DFT results

crystal	symmetry	system	functional	remark	result
4H-silicon carbide	No. 186	S dopant on a C site complexed with a B dopant on a Si site, 4H polytype, charge +1, on the Si site with 4 C at 1.88 to 1.89 Å and the C site with 4 Si at 1.88 to 1.90 Å, atom: Si with 3 C at 1.84 Å and 1 S at 2.18 Å, 2.2 Å from the defect	PBEsol ΔSCF on r2SCAN geometries	such values missed their lab check; the frozen core may make Si's shifts 10 to 20% too large	silicon 2p core-electron binding energy minus its value at the same site in the defect-free lattice 0.87 eV; Si 2p core-level shift with respect to the site-averaged pristine bulk value 0.85 eV
nitrided SiO2 on 4H-SiC(11-20)	-	Si atom (bonded to 4 C at 1.88 to 1.90 Å; 4.2 Å from the defect's centre; 6.8 Å into the 4H-SiC from the other interface) at interstitial H (charge +1; 7.3 Å into the 4H-SiC from the interface) in a stack	PBEsol ΔSCF on HSE06 geometries	atoms' shifts narrowly missed their lab check; one small model of the interface; the frozen core made Si's shifts 12% too large in test molecules	Si 2p CLS vs. the mean BE inside defect-free 4H-SiC 0.36 eV; initial-state term of the Si 2p XPS chemical shift, measured from the mean peak position within the 4H-SiC of the defect-free model 0.37 eV; total minus initial-state Si 2p core-level shift, both referenced to the mean line inside defect-free 4H-SiC -0.01 eV
SiO2/Si(001) stack compressed biaxially by 1.5%	-	Si atom (bonded to 3 O at 1.62 to 1.64 Å and 1 Si at 2.39 Å; 1.5 Å from the defect's centre; 1.3 Å into the amorphous SiO2 from the interface) at an O vacancy (charge 0; 2.7 Å into the amorphous SiO2 from the interface) in a stack	r2SCAN ΔSCF on HSE06 geometries	atoms' shifts narrowly missed their lab check; one small model of the interface; the frozen core made Si's shifts 12% too large in test molecules; includes this model's interface dipole	Si 2p BE shift (zero at the mean line inside defect-free Si) 3.15 eV